Simulation summary

| Crystal | Space group | System | Functional | Remark | Result |
|---|---|---|---|---|---|
| amorphous InGaZnO4 of low density (5.53 g/cm³) | - | Zn atom (neighbours O at 1.92, 1.99, 2.02 and 2.09 Å; nearest metal Ga at 2.84 Å), defect-free, quenched sample 3 | LAK ΔSCF on r²SCAN geometries | not checked against measurements; a learned potential made the glass | XPS chemical shift ΔEb of the Zn 2p level relative to its mean in the defect-free film 0.07 eV |
| amorphous SiCN:H dielectric whose H atomic fraction is 21% (represented by Si₄₆N₃₂C₂₆H₂₈) | - | reaction Si-H + HF → Si-F + H2 of one molecule with one Si-H bond, at one 1.49 Å bond picked as typical, with the attacked Si bonded to H at 1.49, N at 1.81, C at 1.94 and C at 2.13 Å, and the leaving H to 1 Si, at the transition state | r²SCAN+rVV10 | the glass is a bond-switching model | ν_imag (rest of the glass frozen) 741 cm-1; distance between the attacked Si and the leaving H 1.79 angstrom; r(Si_attacked–F_molecule) 2.24 angstrom; separation of the migrating hydrogen from the molecule-derived fluorine 1.21 angstrom; leaving-H to transferred-H distance 0.94 angstrom |
| clean (110) facet of W | - | reaction HfCp(NMe2)3 → C11H22HfN3* + H* (by C-H scission; HfCp(NMe2)3 = (cyclopentadienyl)tris(dimethylamido)hafnium) at a full inhibitor layer of hexafluoroacetylacetone (enol) (bound by Hhfac → C5HO2F6* + ½ H2; 2.0 per nm²), less one molecule per cell,, surface cell area 1.48 nm², p = 10 Pa | transition-state theory on rev-vdW-DF2//r²SCAN+rVV10 | not checked against measurements; an unconfirmed saddle; with estimated vibrations | Arrhenius activation energy of the reaction from the adsorbed state at 250 °C 1.09 eV; lg(k/s⁻¹) for the reaction starting from the adsorbed state, 250 °C 2.6; log10 of the reverse rate constant in s⁻¹ at 250 °C 0.7; decadic logarithm of the reaction probability per incident molecule at 250 °C 0.0 |
| polar orthorhombic (Pca21) ZrO₂ with Ge on 6.25% of the cation sites | - | (111) layer under equibiaxial strain of +2%, one Zr₃₀Ge₂O₆₄ special quasi-random cell, domain-wall-free polarization reversal through the tetragonal phase | LDA | the same calculation in r2SCAN+rVV10 missed its lab check; the polar phase is strongly distorted; the tetragonal structure is distorted; real films switch at far lower fields | homogeneous-switching coercive field from the path's steepest slope, forward 10.1 MV/cm; intrinsic switching field from the maximum slope of the energy path, backward 7.4 MV/cm |
| Si | P6₃/mmc | substitutional As on the Si site at the I3 (T2) (0001) stacking fault, charge state +1 | r²SCAN (VASP) | not checked against measurements | E_seg at the site nearest the fault plane, negative for binding -0.021 eV |
| β-Si₃N₄(0001) surface terminated with 6.0 Si-H and 6.0 NH groups per nm² | - | reaction Si-H* + RuO4 → Si-(RuO4·H)*, simulation cell cross-section 1.50 nm² | r²SCAN+rVV10 | this method missed its lab check on barriers; an electron probably moves on adsorption | transition-state energy relative to the adsorbed state 0.37 eV |
| bare Cu(111) | - | HfCl4 adsorbed on a full inhibitor layer of pyrrole (bound by pyrrole → C4H4N* + ½ H2; 4.0 per nm²), less one molecule per cell,, 1.48 nm² cell, gas at 10 Pa | transition-state theory on r²SCAN+rVV10 | not checked against measurements; the inhibitors move aside, over an unknown barrier; with estimated vibrations | base-10 logarithm of the equilibrium fractional coverage of the intact adsorbate at 250 °C, without reactions 0.0 |
| gas-phase reaction SiH3CH2CHCH2 → CH2CCH2 + SiH4 | - | - | ωB97M-V//PBE0-D3(BJ) | not checked against measurements | molar enthalpy of reaction at 298 K 154.1 kJ/mol |
| bare AlN(10-10) surface | - | N atom (bonded to 2 C and Si, and to Al of the surface) of intact adsorbed SiMe3(NMe2), adsorbed at an areal density of 1.08/nm² | r²SCAN+rVV10 | at best metastable, as a reacted form is lower | interatomic distance between bonded N and C atoms 1.49 angstrom; interatomic distance between bonded N and Si atoms 1.86 angstrom; N–Al bond length to the surface 2.06 angstrom; vertical distance above the highest heavy atom of the adsorbate-free surface 2.1 angstrom |
| gaseous C2H6 | - | name: ethane | ωB97X-D3(BJ) | - | length of the C–H bond 1.093 angstrom; carbon–carbon distance 1.527 angstrom |
| Mo(NH₃)I(ad) → Mo(NH₂)I(ad) + H(ad) on β-Mo₂N(001) (Mo/N-terminated) | - | - | RPBE//rev-vdW-DF2 | this method puts whole depositions too far uphill; the program warned about an electronic state | reaction energy at infinite separation of the adsorbed species -0.69 eV |
| amorphous WO3 with 4.1 OH per nm² (a model of tungsten's native oxide) | - | reaction Ru(cymene)(chd) → Ru(cymene)* + chd (Ru(cymene)(chd) = (1,3-cyclohexadiene)(p-cymene)ruthenium), 1.46 nm² cell | r²SCAN+rVV10 | this method missed its lab check on barriers; a lower path may exist; an electron probably moves on adsorption; from a constrained structure, not a true saddle; one patch of a glass that a learned potential made; the adsorbed molecule is an ion | transition-state energy relative to the adsorbed state 2.02 eV |
| a-SiO₂ at a surface coverage of 4.1 OH/nm² | - | reaction O-H* + SiMe3(NHSiMe3) → O-SiMe2(NHSiMe3)* + CH4 (first ligand exchange), slab area 1.45 nm² per cell | RPBE//r²SCAN+rVV10 | not checked against measurements; one patch of a glass that a learned potential made | E(pre-reaction complex) − E(surface) − E(gas-phase reactant) 0.28 eV; overall reaction energy ΔE (isolated reactants → isolated products) -1.13 eV; reaction energy ΔE at the best site sampled, with reactants and products at infinite separation -1.18 eV; ΔE_rxn from separated reactants to products still adsorbed on the surface -0.80 eV; energy cost of releasing the product molecule from the surface into the gas phase -0.33 eV |
| hydroxylated m-ZrO₂(-111), bridging OH coverage 4.5 nm⁻² | - | reaction MoCl5 → MoCl4* + Cl* at a full inhibitor layer of aniline (bound by aniline + OH* → C6H6N* + H2O; 2.3 per nm²), simulation cell cross-section 1.33 nm² | optB88-vdW//r²SCAN+rVV10 | not checked against measurements; other bonds change too | ΔEr for forming the adsorbed products from the non-interacting reactants -1.81 eV |
| the reaction SiH3CH3* → CH3* + SiH3* on Si-terminated CoSi2(111) | - | - | r²SCAN+rVV10//rev-vdW-DF2 | not checked against measurements | reaction energy at infinite separation of the adsorbed species -0.99 eV |
| bare TiN(100) surface | - | full inhibitor layer of hexanethiol (bound by HexSH → C6H13S* + ½ H2), A = 1.78 nm², θ = 5.6 molecules nm⁻² | r²SCAN+rVV10 | - | mean d(S-Ti) of the bonds to the surface 2.61 angstrom; average Bader partial charge of the largest surface-bound fragment of a molecule -0.52 e; change in cell dipole moment relative to the uninhibited surface, positive with the positive end outward -0.89 e Å |